DFT results

DFT (LDA) run on Ni2H (No. 166), +0.5% uniaxial strain along [0001] finished: average DOS within approximately ±0.2 eV of the Fermi level = 1.182 states/eV per atom, mean Fermi velocity ⟨v_F⟩ = 2.126 10⁵ m/s, spin polarization near E_F = -43.17 %, maximum atom-resolved spin moment = 0.185 μB
DFT (PBEsol) run on MoRu (No. 187), -3.6% biaxial strain in the (0001) plane, other dimensions held finished: average DOS within approximately ±0.2 eV of the Fermi level = 0.763 states/eV per atom, mean Fermi velocity ⟨v_F⟩ = 6.030 10⁵ m/s, elastic strain energy = 96.53 meV atom⁻¹, average of the two in-plane principal stresses (tension taken as positive) = -32.52 GPa
DFT (PBEsol) run on RuCoNi (No. 8), +1.2% biaxial strain in the (100) plane finished: average DOS within approximately ±0.2 eV of the Fermi level = 1.337 states/eV per atom, spin polarization near E_F = -13.69 %, maximum atom-resolved spin moment = 1.399 μB, elastic strain energy = 3.500 meV atom⁻¹, average of the two in-plane principal stresses (tension taken as positive) = 4.017 GPa
optB86b-vdW run on MnCoNi6 (No. 123) finished: average DOS within approximately ±0.2 eV of the Fermi level = 1.198 states/eV per atom, spin polarization near E_F = -64.84 %, maximum atom-resolved spin moment = 3.324 μB
DFT (PBE) run on Fe4Co3Pt (No. 123), on the lattice of Fe4Co3Ni finished: average DOS within approximately ±0.2 eV of the Fermi level = 0.933 states/eV per atom, spin polarization near E_F = -70.91 %, maximum atom-resolved spin moment = 2.694 μB
r2SCAN+rVV10 run on Ga2AlPSb2 (No. 156), +0.75% biaxial strain in the (0001) plane finished: average DOS within approximately ±0.2 eV of the Fermi level = 0.032 states/eV per atom
DFT (PBE) run on Fe6CoPd (Amm2), on the lattice of Fe6CoNi finished: average DOS within approximately ±0.2 eV of the Fermi level = 0.906 states/eV per atom, spin polarization near E_F = -33.91 %, maximum atom-resolved spin moment = 2.607 μB
DFT (PBE) run on AgAuCuIn (No. 156) finished: average DOS within approximately ±0.2 eV of the Fermi level = 0.230 states/eV per atom
DFT (r2SCAN) run on Hf4C3N (No. 166), +1% biaxial strain in the (0001) plane, other dimensions held finished: average DOS within approximately ±0.2 eV of the Fermi level = 0.139 states/eV per atom
SCAN run on SrAg4SbBi (R3m) finished: average DOS within approximately ±0.2 eV of the Fermi level = 0.164 states/eV per atom
DFT (PBEsol) run on titanium(III) oxyfluoride (TiOF) (No. 166) finished: average DOS within approximately ±0.2 eV of the Fermi level = 0.723 states/eV per atom, spin polarization near E_F = 95.17 %, maximum atom-resolved spin moment = 0.904 μB
r2SCAN+D3(BJ) run on magnesium germanium nitride (MgGeN2) (No. 187) (remark: doubtful) finished: average DOS within approximately ±0.2 eV of the Fermi level = 0.038 states/eV per atom